Calculated properties

We ran r²SCAN+rVV10 on La2AsSe (R-3m) and found that its ħω_p (intraband, unscreened) is 4.33 eV, its lowest plasmon energy ħω_pl is 1.46 eV, its width of the transparency window above the plasmon is 0.53 eV, its solar absorptance α_s (opaque) is 59 %, its T_vis of a 10 nm film is 66 % and its width of the energy range where the principal components of Re ε differ in sign is 0.00 eV.
We ran DFT (r2SCAN) on Nb4CuGaC2 (P-6m2) and found that its ħω_p (intraband, unscreened) is 2.89 eV, its smallest eigenvalue of the unscreened plasma frequency tensor is 1.97 eV, its lowest plasmon energy ħω_pl is 18.82 eV, its solar absorptance α_s (opaque) is 44 %, its T_vis of a 10 nm film is 26 % and its width of the energy range where the principal components of Re ε differ in sign is 0.00 eV.
When Sr2Mg4InGe3 (P-4m2) is calculated with DFT (r2SCAN), the ħω_p (intraband, unscreened) is 3.99 eV, the smallest eigenvalue of the unscreened plasma frequency tensor is 0.76 eV, the lowest plasmon energy ħω_pl is 12.22 eV, the solar absorptance α_s (opaque) is 50 %, the T_vis of a 10 nm film is 28 % and the width of the energy range where the principal components of Re ε differ in sign is 0.54 eV.
When Y2ScZrSb4 (P2/m) is calculated with r²SCAN+rVV10, the ħω_p (intraband, unscreened) is 3.56 eV, the smallest eigenvalue of the unscreened plasma frequency tensor is 3.46 eV, the lowest plasmon energy ħω_pl is 15.59 eV, the solar absorptance α_s (opaque) is 57 %, the T_vis of a 10 nm film is 30 % and the width of the energy range where the principal components of Re ε differ in sign is 0.00 eV.
When Ni5Ga2Si (I4/mmm) is calculated with DFT (r2SCAN), the ħω_p (intraband, unscreened) is 4.03 eV, the smallest eigenvalue of the unscreened plasma frequency tensor is 3.87 eV, the lowest plasmon energy ħω_pl is 18.11 eV, the −ε′/ε″ (633 nm) is 0.49, the solar absorptance α_s (opaque) is 38 % and the T_vis of a 10 nm film is 29 %.
When La2PdPtZn4 (Amm2) is calculated with DFT (r2SCAN), the ħω_p (intraband, unscreened) is 3.92 eV, the smallest eigenvalue of the unscreened plasma frequency tensor is 3.04 eV, the lowest plasmon energy ħω_pl is 12.35 eV, the −ε′/ε″ (633 nm) is 0.04, the solar absorptance α_s (opaque) is 40 % and the T_vis of a 10 nm film is 23 %.
We ran DFT (r2SCAN) on Y6As2PS3 (C2/m) and found that its ħω_p (intraband, unscreened) is 4.61 eV, its smallest eigenvalue of the unscreened plasma frequency tensor is 4.33 eV, its lowest plasmon energy ħω_pl is 1.79 eV, its width of the transparency window above the plasmon is 0.33 eV, its solar absorptance α_s (opaque) is 48 % and its T_vis of a 10 nm film is 79 %.
When AgGaAl2 (R-3m) is calculated with DFT (r2SCAN), the ħω_p (intraband, unscreened) is 9.15 eV, the smallest eigenvalue of the unscreened plasma frequency tensor is 7.39 eV, the lowest plasmon energy ħω_pl is 14.09 eV, the −ε′/ε″ (633 nm) is 0.63, the solar absorptance α_s (opaque) is 19 % and the T_vis of a 10 nm film is 9 %.
When MgAgAu6 (P-6m2) is calculated with DFT (r2SCAN), the ħω_p (intraband, unscreened) is 7.48 eV, the smallest eigenvalue of the unscreened plasma frequency tensor is 7.23 eV, the −ε′/ε″ (633 nm) is 2.7, the solar absorptance α_s (opaque) is 20 %, the T_vis of a 10 nm film is 45 % and the width of the energy range where the principal components of Re ε differ in sign is 0.00 eV.
We ran DFT (r2SCAN) on Ca2Ag15In2 (R-3m) and found that its ħω_p (intraband, unscreened) is 5.09 eV, its smallest eigenvalue of the unscreened plasma frequency tensor is 4.95 eV, its lowest plasmon energy ħω_pl is 7.76 eV, its −ε′/ε″ (633 nm) is 2.8, its solar absorptance α_s (opaque) is 16 % and its T_vis of a 10 nm film is 44 %.
We ran DFT (r2SCAN) on ZrTi2In (P4/mmm) and found that its ħω_p (intraband, unscreened) is 2.40 eV, its smallest eigenvalue of the unscreened plasma frequency tensor is 2.09 eV, its lowest plasmon energy ħω_pl is 14.36 eV, its solar absorptance α_s (opaque) is 43 %, its T_vis of a 10 nm film is 21 % and its width of the energy range where the principal components of Re ε differ in sign is 0.00 eV.
When Ta6Mo (C2/m) is calculated with DFT (r2SCAN), the ħω_p (intraband, unscreened) is 6.44 eV, the smallest eigenvalue of the unscreened plasma frequency tensor is 5.39 eV, the lowest plasmon energy ħω_pl is 22.93 eV, the −ε′/ε″ (633 nm) is 0.08, the solar absorptance α_s (opaque) is 35 % and the T_vis of a 10 nm film is 30 %.
When LaPd15Bi4 (P4/mmm) is calculated with DFT (r2SCAN), the ħω_p (intraband, unscreened) is 3.02 eV, the smallest eigenvalue of the unscreened plasma frequency tensor is 1.69 eV, the lowest plasmon energy ħω_pl is 19.74 eV, the −ε′/ε″ (633 nm) is 0.14, the solar absorptance α_s (opaque) is 40 % and the T_vis of a 10 nm film is 17 %.
When La3ZnAl3Ge2 (P-62m) is calculated with DFT (r2SCAN), the ħω_p (intraband, unscreened) is 2.17 eV, the smallest eigenvalue of the unscreened plasma frequency tensor is 2.07 eV, the lowest plasmon energy ħω_pl is 13.62 eV, the solar absorptance α_s (opaque) is 41 %, the T_vis of a 10 nm film is 15 % and the width of the energy range where the principal components of Re ε differ in sign is 0.00 eV.
When MgIn6Sn5 (Cmmm) is calculated with DFT (r2SCAN), the ħω_p (intraband, unscreened) is 7.93 eV, the smallest eigenvalue of the unscreened plasma frequency tensor is 7.64 eV, the lowest plasmon energy ħω_pl is 12.03 eV, the −ε′/ε″ (633 nm) is 2.0, the solar absorptance α_s (opaque) is 12 % and the T_vis of a 10 nm film is 12 %.
When Pd2Ga (Pnma) is calculated with DFT (r2SCAN), the ħω_p (intraband, unscreened) is 4.85 eV, the smallest eigenvalue of the unscreened plasma frequency tensor is 3.55 eV, the −ε′/ε″ (633 nm) is 0.44, the solar absorptance α_s (opaque) is 37 %, the T_vis of a 10 nm film is 27 % and the width of the energy range where the principal components of Re ε differ in sign is 0.00 eV.
We ran DFT (r2SCAN) on La2AgSn3 (Fmmm) and found that its ħω_p (intraband, unscreened) is 2.47 eV, its smallest eigenvalue of the unscreened plasma frequency tensor is 2.22 eV, its lowest plasmon energy ħω_pl is 12.30 eV, its solar absorptance α_s (opaque) is 48 %, its T_vis of a 10 nm film is 27 % and its width of the energy range where the principal components of Re ε differ in sign is 0.00 eV.
We ran DFT (r2SCAN) on CaAgAu (Imm2) and found that its ħω_p (intraband, unscreened) is 5.07 eV, its smallest eigenvalue of the unscreened plasma frequency tensor is 4.46 eV, its lowest plasmon energy ħω_pl is 8.42 eV, its −ε′/ε″ (633 nm) is 0.59, its solar absorptance α_s (opaque) is 34 % and its T_vis of a 10 nm film is 34 %.
When YRh4ZnIn2 (P4/mmm) is calculated with DFT (r2SCAN), the ħω_p (intraband, unscreened) is 3.52 eV, the smallest eigenvalue of the unscreened plasma frequency tensor is 3.40 eV, the lowest plasmon energy ħω_pl is 12.68 eV, the solar absorptance α_s (opaque) is 47 %, the T_vis of a 10 nm film is 25 % and the width of the energy range where the principal components of Re ε differ in sign is 0.00 eV.
When BaSrLa2Se4 (P2/m) is calculated with r²SCAN+rVV10, the ħω_p (intraband, unscreened) is 3.74 eV, the smallest eigenvalue of the unscreened plasma frequency tensor is 3.53 eV, the lowest plasmon energy ħω_pl is 1.57 eV, the width of the transparency window above the plasmon is 0.00 eV, the solar absorptance α_s (opaque) is 62 % and the T_vis of a 10 nm film is 84 %.
When Ba3Mg2Sn9 (Immm) is calculated with DFT (r2SCAN), the ħω_p (intraband, unscreened) is 3.30 eV, the smallest eigenvalue of the unscreened plasma frequency tensor is 2.38 eV, the lowest plasmon energy ħω_pl is 11.32 eV, the solar absorptance α_s (opaque) is 40 %, the T_vis of a 10 nm film is 19 % and the width of the energy range where the principal components of Re ε differ in sign is 0.21 eV.
We ran DFT (r2SCAN) on Au4ZnIn (Imma) and found that its ħω_p (intraband, unscreened) is 7.56 eV, its smallest eigenvalue of the unscreened plasma frequency tensor is 7.14 eV, its −ε′/ε″ (633 nm) is 2.2, its solar absorptance α_s (opaque) is 19 %, its T_vis of a 10 nm film is 35 % and its width of the energy range where the principal components of Re ε differ in sign is 0.00 eV.
When MgZn3 (Pmmn) is calculated with DFT (r2SCAN), the ħω_p (intraband, unscreened) is 7.51 eV, the smallest eigenvalue of the unscreened plasma frequency tensor is 7.02 eV, the lowest plasmon energy ħω_pl is 11.96 eV, the −ε′/ε″ (633 nm) is 0.63, the solar absorptance α_s (opaque) is 22 % and the T_vis of a 10 nm film is 12 %.
We ran DFT (r2SCAN) on Mn2Pd6B (P4/mmm) and found that its ħω_p (intraband, unscreened) is 3.95 eV, its smallest eigenvalue of the unscreened plasma frequency tensor is 3.72 eV, its −ε′/ε″ (633 nm) is 0.28, its solar absorptance α_s (opaque) is 39 %, its T_vis of a 10 nm film is 19 % and its width of the energy range where the principal components of Re ε differ in sign is 0.00 eV.